{"compound": "an N vacancy near the interface of HfO2 on GaN(0001)", "system": "1.5 Å into the GaN from interface 1, the Ga face, (0001), of GaN against HfO2", "method": "r²SCAN", "remark": "one site in one model; one charge is only metastable; the same calculation in HSE06 missed its lab check", "-1/-2 CTL relative to the GaN VBM [eV]": 3.15, "-1/-3 CTL relative to the GaN VBM [eV]": 3.15, "-2/-3 CTL relative to the GaN VBM [eV]": 3.15}
{"compound": "near-interfacial nitrogen vacancy in the SiO2/GaN(1-100) system", "system": "1.8 Å into the GaN from interface 2, at a site bonded to 4 Ga", "method": "r²SCAN", "remark": "one site in one model; a metastable level in HSE06; the defect moves or rebonds away from this site; its rebonding leaves an atom further out short of a bond; not converged with the cell's size; a charge may be bound only by the small cell; the same calculation in HSE06 missed its lab check", "+3/+2 CTL relative to the GaN VBM [eV]": 1.14}
{"compound": "C on Ga's site with added H near the interface of Si3N4 on the polar faces of GaN", "system": "3.7 Å into the GaN from interface 1, the Ga face, (0001), of GaN against Si3N4", "method": "r²SCAN", "remark": "one site in one model; a metastable level in HSE06; the passivant doesn't stay bonded at the defect; the same calculation in HSE06 missed its lab check", "+2/+1 CTL relative to the GaN VBM [eV]": 1.59, "+1/0 CTL relative to the GaN VBM [eV]": 1.29}